First-principles data

When a neutral Y vacancy in YPtSb (F-43m) (Y-rich) is calculated with r2SCAN, the formation energy is 4.2 eV.

When a neutral missing B atom in h-BN (B-rich regime) is calculated with r2SCAN+rVV10, the formation energy is 10.1 eV.

When a neutral missing Se atom in monoclinic Y(SeO3)F (P21/m) (Se-rich regime) is calculated with r2SCAN, the formation energy is 5.4 eV.

We ran r2SCAN on a neutral missing S atom in 54R-ZnS (3a site (0, 0, 0.8), S-rich conditions) and found that its formation energy is 4.0 eV.

When a neutral O vacancy in Ba5Ta4O15 (P-3m1) (site 6i at 0.16 0.84 0.39, O-rich) is calculated with r2SCAN, the formation energy is 6.4 eV.

When a neutral missing O atom in monoclinic Sc4MgO (C2/c) (O-rich regime) is calculated with r2SCAN, the formation energy is 6.4 eV.

We ran r2SCAN on a neutral missing Y atom in monoclinic Y6Ge3SeS2 (C2/m) (4i site at (0.17, 0, 0.58), Y-rich conditions) and found that its formation energy is 4.4 eV.

When a neutral missing Sr atom in tetragonal SrO2 (I4/mmm) (Sr-rich regime) is calculated with r2SCAN, the formation energy is 7.6 eV.